DFT results

Calculations on KTlCr2F6 [Fm-3m] (+3% biaxial strain in the (001) plane) with GGA-PBEsol yield a net magnetization of 0.80 Bohr magnetons per atom.

Calculations on tetragonal AlSnCoRu [P4mm, No. 99] with optB88-vdW yield a net magnetization of 0.09 Bohr magnetons per atom.

Calculations on orthorhombic Ni4Pd2Pt3Fe3 [Pmm2, No. 25] (shear strain of +2.25% between the [010] and [100] directions) with GGA-PBE yield a net magnetization of 1.15 Bohr magnetons per atom.

With GGA-PBEsol, we obtain for orthorhombic Ni4Pd4CoFe3 [Pmm2, No. 25] (under biaxial strain of +1.6% in the (001) plane, other dimensions fixed) a net magnetization of 1.20 Bohr magnetons per atom.

With GGA-PBE, we obtain for Cu2CoSnS4 [Fmm2] (+3% uniaxial strain along [001]) a net magnetization of 0.00 Bohr magnetons per atom.

Calculations on La4Ni3O8 [I4/mmm] (-1% biaxial strain in the (001) plane) with revPBE yield a net magnetization of 0.11 Bohr magnetons per atom.

Calculations on orthorhombic Ni2FeMn [Pmmm, No. 47] with RPBE yield a net magnetization of 1.88 Bohr magnetons per atom.

With r²SCAN, we obtain for beta-chromium arsenate a net magnetization of 0.50 Bohr magnetons per atom.

With PBE+D4, we obtain for monoclinic CuNa2F4 [P21/c, No. 14] (+3% uniaxial deformation along [010], cell otherwise fixed) a net magnetization of 0.14 Bohr magnetons per atom.

With GGA-PBE, we obtain for tetragonal Ga2Co3Rh2Fe3 [P4mm, No. 99] a net magnetization of 1.41 Bohr magnetons per atom.

Calculations on rhombohedral MnCo3Na3O8 [R-3m, No. 166] with r²SCAN yield a net magnetization of 0.20 Bohr magnetons per atom.

With LDA, we obtain for rhombohedral FeMnBi2O6 [R3, No. 146] (biaxially strained by -3% in the (0001) plane) a net magnetization of 0.70 Bohr magnetons per atom.

With PBE+U, we obtain for monoclinic Cr2Tl2Na4O7 [P2/c, No. 13] a net magnetization of 0.27 Bohr magnetons per atom.

Calculations on hexagonal CoBC [P-6m2, No. 187] with RPBE yield a net magnetization of 0.56 Bohr magnetons per atom.

With r²SCAN, we obtain for Ba3LaCrO6 [R-3c] a net magnetization of 0.27 Bohr magnetons per atom.

Calculations on Co3Cu4Pt [P3m1] (+0.8% biaxial strain in the (0001) plane) with GGA-PBEsol yield a net magnetization of 0.60 Bohr magnetons per atom.